DFT results

Compound & Symmetry & System & Method & Result \\
\hline
Ta$_{2}$Si$_{3}$C$_{4}$Ge & R3m, no. 160 & under an applied pressure of 6 GPa & DFT (LDA) & density of states within about 0.2 eV of the Fermi level 0.304 states/eV per atom \\
GaKSbH & R3m, no. 160 & - & DFT-r2SCAN & lattice constant a 4.320 Å; lattice constant c 19.04 Å; density 3.749 g/cm³; mean distance to the nearest neighbour 2.167 Å; mean distance from Ga to its nearest neighbour 1.634 Å \\